Simulation summary

DFT-r2SCAN gives cleavage fracture on (10-11) planes in VSi<sub>2</sub> (P6<sub>2</sub>22) (C40 structure, a corrugated cut whose sides interlock by 0.03 Å, with Si outermost on both sides) (remark: r2SCAN probably overstates the clean faces' magnetism; this cut was chosen for its relaxed work, and a flat one may break fewer bonds) a traction (at a rigid opening of 0.15 Å) of 18.4 GPa, a traction (at a rigid opening of 0.3 Å) of 29.3 GPa, a traction (at a rigid opening of 0.45 Å) of 34.5 GPa, a traction (at a rigid opening of 0.6 Å) of 35.9 GPa, a traction (at a rigid opening of 0.8 Å) of 34.0 GPa and a traction (at a rigid opening of 1.05 Å) of 28.6 GPa.
DFT-r2SCAN gives RuSi (Pm-3m) (in hydrostatic tension) a strain energy (at 0.8% mean linear strain) of 5.9 meV/atom, a strain energy (at 2% mean linear strain) of 35.6 meV/atom and a strain energy (at 4% mean linear strain) of 132.8 meV/atom.
DFT-r2SCAN predicts that As on Ga's site next to Te on As's site in zinc-blende GaAs (F-43m) (charge +1, atom: As with 3 As at 2.46 Å and 3 Ga at 3.08 Å, part of the defect) has a Bader charge of As (ground state) of 0.08 e and a change in the Bader charge of As (from the perfect crystal) of 0.75 e.
HSE06-D3(BJ)//r²SCAN+rVV10 gives the reaction In(dmae)* + 2 F* → In vacancy + InF2(dmae)(g) (dmae = 2-dimethylaminoethoxide) at a top In atom (originally bonded to 3 O and 3 F) on fluorinated bixbyite In2O3(111), with 3.4 F per nm² (1.78 nm² cell) (remark: not checked against measurements) a desorption energy of the etch product of 6.05 eV.
CCSD(T)//ωB97X-D3(BJ) gives the gas-phase dissociative electron attachment e⁻ + Al(EtCp)Me2 → AlMe2 + EtCp⁻ (remark: not checked against measurements) a thermochemical threshold energy at 0 K of 1.68 eV.
PBEsol on r²SCAN geometries predicts that a neutral silicon-site vacancy (V<sub>Si</sub>) in ZrSi<sub>2</sub> (Cmcm) (rich limits set by the pure elements or spontaneous vacancies, ignoring other compounds) (remark: not checked against measurements) has a formation energy (Zr-rich) of 0.04 eV and a formation energy (Si-rich) of 1.18 eV.
HSE06 on r²SCAN+rVV10 geometries predicts that the AbBcA BaCcB configuration of double-layer In<sub>2</sub>Te<sub>3</sub> (α-In<sub>2</sub>Se<sub>3</sub> structure type, outer cations tetrahedral, inner cations octahedral) (sites lettered from the bottom, anions in capitals) (remark: not checked against measurements; a layer's own planes slip at some shifts, so it may keep its form only by symmetry) has a mean electrostatic potential at the upper layer's atoms minus the lower's of 45.3 mV.
r²SCAN on HSE06 geometries gives a scandium-on-aluminum substitution next to a lithium-on-aluminum substitution (Sc<sub>Al</sub>–Li<sub>Al</sub>) in AlN (charge -1, spin 1/2, about Cs symmetry, nucleus: N with 3 Al at 1.82 to 1.85 Å and 1 Li at 1.95 Å, 3.21 Å from the atom with the most spin, mean of 2 alike) (remark: in a test radical the isotropic part was over 25% off the all-electron value) an isotropic ¹⁴N hyperfine coupling a of 6.35 MHz and an axial ¹⁴N hyperfine coupling b (A∥ = a + 2b) of 3.78 MHz.
BEEF-vdW on rescaled rev-vdW-DF2 geometries gives In in place of one Si atom 3.8 Å below the Co/Si-terminated CoSi2(110) surface (remark: the same calculation in rev-vdW-DF2 missed its lab check on pure metals) a substitution energy (In taken from gaseous InH3 minus 3/2 H2, Si returned to solid Si) of -0.02 eV.
DFT-r2SCAN gives an ordered alloy with manganese at a site fraction x = 1/8 on the titanium sublattice of TiN (Fm-3m) (neutral Ti7MnN8 cell of symmetry Fm-3m, in tension along [100], other stresses relaxed) a volume change (at 15% tensile strain) of 9.4 %, a volume change (at 17.5% tensile strain) of 11.0 % and a volume change (at 20% tensile strain) of 12.6 %.
DFT-HSE06 gives a lanthanum-on-carbon substitution (La<sub>C</sub>) in 4H-SiC (4H polytype, hexagonal (h) C site, charge +3, La relaxed off the site) (remark: from a small supercell, whose images affect the defect strongly) a distance from La to Si (the 2 nearest Si among the neighbors of La and of its starting site) of 2.45 Å, a stretching force constant between La and Si (the 2 nearest Si among the neighbors of La and of its starting site) of 15.5 eV/Å², a distance from La to C (the 2 nearest C among the neighbors of La and of its starting site) of 2.56 Å, a stretching force constant between La and C (the 2 nearest C among the neighbors of La and of its starting site) of 4.4 eV/Å², a distance from La to C (the 3rd to 4th nearest C among the neighbors of La and of its starting site) of 2.59 Å and a stretching force constant between La and C (the 3rd to 4th nearest C among the neighbors of La and of its starting site) of 3.9 eV/Å².
DFT-r2SCAN predicts that an O atom (bonded to 1 In and 2 Ga; 2.93 Å from the defect) at an O vacancy (charge +2; the missing O was bonded to 1 Ga and 3 Zn; nearest metals Zn at 2.2 Å, Zn at 2.3 Å, Zn at 2.3 Å, Ga at 2.7 Å and Zn at 3.2 Å) in amorphous phase of In-Ga-Zn-O with 1:1:2 cation stoichiometry (remark: not checked against measurements; a learned potential made the glass; without the cell's charged background, about 0.2 eV higher per unit of positive charge; with the core hole its sign may differ) has an initial-state O 1s binding-energy shift (relative to its element's mean in the defect-free film) of 0.78 eV and an initial-state O 1s binding-energy shift (relative to the same atom without the defect) of 0.53 eV.
DFT-HSE06 gives O_i near the a-HfO<sub>2</sub>/a-In<sub>2</sub>O<sub>3</sub> interface (6.9 Å into the amorphous In2O3 from interface 1, bonded to 2 O at charge +2, bonded to 4 In at charge -2) (remark: one site in one model; its depth differs with its charge; this method missed its lab check) an effective correlation energy U (charge +1) of -0.17 eV, an effective correlation energy U (charge 0) of 1.30 eV and an effective correlation energy U (charge -1) of -1.41 eV.
rev-vdW-DF2 gives an ordered monolayer of the carboxylic acid C3H6O2 (R-COOH → RCOO* + ½ H2, R = ethyl) on bare Ag(111) (5.56 molecules per nm², 2 per cell) (remark: this kind of calculation missed its lab check) a monolayer thickness (from the uncoated surface's top atom to the molecules', not counting H) of 4.4 Å.
DD-RSH-CAM predicts that a rhodium-on-aluminum substitution (Rh<sub>Al</sub>) in rhombohedral perovskite LaAlO<sub>3</sub> (remark: the carriers may be the host's own; a charge may not be stable) has a highest stable charge of 4 e.
DFT-r2SCAN gives InGaZnO4 (R3m) with Lu on 11.1% of the Zn sites (1.4×10²¹ cm⁻³) (crystal with Ga and Zn in separate layers, periodic array of neutral dopants, at the undoped r2SCAN lattice, no spin-orbit coupling) (remark: the same calculation in HSE06 missed its lab check) a calculated change in the band gap on doping (between the host-like band edges) of 0.165 eV.
DLPNO-CCSD(T)/CBS//B3LYP-D4 plus ωB97M-V/SMD solvation gives the aqueous reaction SiF3(SbH2) + H2O → SiF3(OH) + SbH3 (undissociated molecules at 1 mol/L in pure water, no explicit solvent) (remark: checked against only a few measurements) a Gibbs energy of reaction at 25 °C of -85.4 kJ/mol.
LAK on r²SCAN geometries gives an H atom (of a hydroxyl; nearest O at 1.007 and 1.66 Å; its O has Ga at 1.92 Å (which has 4 O), Zn at 2.21 Å (3 O), In at 2.23 Å (6 O)) at interstitial H (charge -1; as a hydroxyl; nearest metals Ga at 2.3 Å, Zn at 2.6 Å, In at 2.7 Å, Ga at 2.8 Å and In at 2.8 Å) in amorphous phase of In-Ga-Zn-O with 3:1:2 cation stoichiometry (remark: such values missed their lab check, which had only other elements; a learned potential made the glass; it may ionize in a larger cell; metals trap two of the electrons, and in HSE06 such forms are almost never as stable as charge +1) a quadrupole coupling C_Q of ²H of 0.176 MHz and a field-gradient asymmetry η of 0.06.
optB86b-vdW on r²SCAN geometries gives platinum diffusion by exchange with a vacancy in ZrC (Fm-3m) (on C's site, paired with a vacancy of C) (remark: the same calculation in r2SCAN missed its lab check) an activation energy of diffusion at a fixed vacancy concentration of 3.22 eV.
RPBE//rev-vdW-DF2 predicts that the reaction Ru(tmm)(CO)3* → Ru(CO)3* + tmm* on Al-terminated RuAl(100) precovered with 3.1 CH3CH(CH2)CH3 per nm² (1.61 nm² cell, tmm: trimethylenemethane) (remark: only an estimate, as no saddle converged; the clean surface's value is doubtful) has an energy of the transition state less that on the clean surface, both relative to the gas of 4.56 eV.
r²SCAN+rVV10 predicts that GaN (wurtzite), Be content 12.5% and Ge content 12.5% of cation sites (stress-free, one quasi-random Ga36Be6Ge6N48 cell) has a mean Born effective charge of N (perpendicular to c) of -2.59 e and a mean Born effective charge of N (along c) of -2.72 e.
harmonic transition-state theory on RPBE//rev-vdW-DF2 gives the reaction Ni(CH2CHCH2)(Cp)* → Ni(CH2CHCH)(Cp)* + H* on Ni-terminated δ-Ni2Si(100) (axes b < a < c) precovered with 4.8 I per nm² (1.05 nm² cell) (remark: the barrier may be too high, as the path starts above the reactants' lowest state; the layer rearranges into a higher form than its reference, and a lower one may exist; may be too fast, as any rise to the separated fragments isn't counted; the reactant is unbound in this method, so this means little) a log10 of the forward rate constant in s⁻¹ (200 °C) of -7.4, a log10 of the forward rate constant in s⁻¹ (300 °C) of -4.0 and a log10 of the forward rate constant in s⁻¹ (400 °C) of -1.5.
LC-ωPBE-D3(BJ)/SMD//B3LYP-D4 gives the aqueous cleavage of the Si-Si bond of SiH-Si at a corner of a ten-atom cage cut from silicon and capped with H, as on a (111) face (a cluster model of silicon) by water (helped by H3PO4) (3 further explicit waters, etchant at 1 mol/L, a second alternative to the lowest path found, direct path with no adduct) (remark: this method missed its lab check) a Gibbs energy barrier at 25 °C (largest rise from the reactants or any minimum reached first) of 179.6 kJ/mol.
HSE06//r²SCAN+rVV10 predicts that a single Ni adatom on Si(100)-(2×1), with one Cl on each dimer atom (remark: the same calculation in r2SCAN+rVV10 missed its lab check on barriers; the adatom is metastable, as it's lower once it enters or rearranges the surface; it may sink or react before it hops; it lies within the top layers, so is no ordinary adatom; the saddle lies beneath the surface) has a hopping diffusion barrier in the easiest direction of 0.701 eV.